DFT results

* Co₄NiVS₈ (space group R3m), +3% biaxial strain in the (0001) plane: MACE-MPA-0 (machine-learned potential) E(ε) − E(0) 14.73 meV/atom, mean biaxial stress (tension positive) 5.217 GPa
* AuCuSb (space group F-43m): PET-OMat-S (machine-learned potential) (remark: without LO-TO splitting) top zone-centre optical mode 138 1/cm
* Ca₈Te₃SeF₈ (space group C2/m): r2SCAN ΔEf -3.3 eV per atom
* methane (space group I-43m): r2SCAN0 theoretical band gap Eg 10.5 eV
* Ba₃Ga₃Si₂SbO₁₄ (space group P321): HSE06 theoretical Eg^dir 5.449 eV, median photon energy hν for optical transitions 12.51 eV
* Y₂Ni₄In₃ (space group P-3m1): PBEsol ΔEf -0.4 eV per atom
* ZnAu₂Ga (space group P6₃/mmc), at 5 GPa: PBEsol density of states within about 0.2 eV of the Fermi energy 0.190 states/eV per atom
* Ca₂Al₃Ga₅ (space group Amm2): r2SCAN+SOC ΔEf -0.3 eV per atom